Computed values

[PBEsol] Ge1 Mn1 Ni1 (001) surface (Pnma), 14.0 Å film: mean distance to the nearest neighbour = 2.365 Å, distance between the film's outermost nuclei = 12.66 Å, shortest distance between two atoms = 2.275 Å
[r2SCAN] As1 La1 Rh2 Sb1 (100) surface (P4/nmm), 6.6 Å film: mean distance to the nearest neighbour = 2.616 Å, distance between the film's outermost nuclei = 4.873 Å, shortest distance between two atoms = 2.349 Å
[r2SCAN] Au3 Cu1 In1 (001) surface (P21/c), 4.2 Å film: mean distance to the nearest neighbour = 2.673 Å, distance between the film's outermost nuclei = 3.139 Å, shortest distance between two atoms = 2.587 Å
[PBEsol] monoclinic Cu2SiS3 (010) surface, 16.6 Å film: mean distance to the nearest neighbour = 2.164 Å, distance between the film's outermost nuclei = 15.29 Å, shortest distance between two atoms = 2.091 Å
[r2SCAN] Au2 Lu2 Sn1 (100) surface (P42/mnm), 11.6 Å film: mean distance to the nearest neighbour = 2.898 Å, distance between the film's outermost nuclei = 10.09 Å, shortest distance between two atoms = 2.805 Å
[r2SCAN] Al1 C1 Nb1 Zr1 (11-20) surface (P-6m2), 7.9 Å film: mean distance to the nearest neighbour = 2.300 Å, distance between the film's outermost nuclei = 6.662 Å, shortest distance between two atoms = 2.057 Å
[r2SCAN] Sc6GeSe2S3 (C2/m), (010) surface, 16.8 Å film: mean distance to the nearest neighbour = 2.597 Å, distance between the film's outermost nuclei = 15.44 Å, shortest distance between two atoms = 2.479 Å
[r2SCAN] Co1 Ge1 Mg1 Ru1 (110) surface (F-43m), 10.4 Å film: mean distance to the nearest neighbour = 2.507 Å, distance between the film's outermost nuclei = 9.209 Å, shortest distance between two atoms = 2.437 Å
[r2SCAN] Au1 Pd2 Pt1 (11-20) surface (R-3m), 11.1 Å film: mean distance to the nearest neighbour = 2.707 Å, distance between the film's outermost nuclei = 10.00 Å, shortest distance between two atoms = 2.582 Å
[r2SCAN] Ba2Zn (I4/mcm), (101) surface, 13.7 Å film: mean distance to the nearest neighbour = 3.443 Å, distance between the film's outermost nuclei = 11.98 Å, shortest distance between two atoms = 3.374 Å
[r2SCAN] Au2Al (Pnma), (001) surface, 8.9 Å film: mean distance to the nearest neighbour = 2.603 Å, distance between the film's outermost nuclei = 7.386 Å, shortest distance between two atoms = 2.584 Å
[HSE06] Be1 Li1 N1 (001) surface (P21/c), 7.1 Å film: mean distance to the nearest neighbour = 1.676 Å, distance between the film's outermost nuclei = 6.806 Å, shortest distance between two atoms = 1.483 Å